Simulation summary

vdW-DF3-opt1 predicts that rhombohedral HfTiNS in No. 160 has a volume of 13 Å³/atom.

r2SCAN gives BaCaO2 in P4/mmm a volume of 18 Å³/atom.